- tetragonal Ni$_4$Pt (space group No. 87): DFT (r2SCAN) ρλ figure of merit along the worst transport axis 6.67 ×10⁻¹⁶ Ω m², transport spin polarization 28 %
- CaNiO3 (space group R-3c): r2SCAN+U unscreened free-electron (Drude) plasma energy 1.08 eV, lowest unscreened intraband plasma energy over electric-field directions 1.01 eV, lowest volume plasmon energy E$_p$ 4.38 eV, width Δ(ħω) of the transparency band above the plasmon 0.00 eV, solar absorptance of an opaque sample 56 %, luminous transmittance of a 10 nm thick film 44 %